Task: estimate the DFT (LDA) result for Fe4RuSi7 in I4/mmm (close pair) (remark: doubtful: it includes the strain energy of another functional's geometry).
Answer: defect pairing energy (negative when pairing is favourable) 0.509 eV

Q: What does rVV10 give for a substitutional phosphorus impurity at the selenium site (P_Se) (next to 2 Mo and 1 Ta) in TaMoSe₄ in Pmma (1 out of 16)?
A: The DOS near E_F (about ±0.4 eV) is 0.577 states/eV per atom.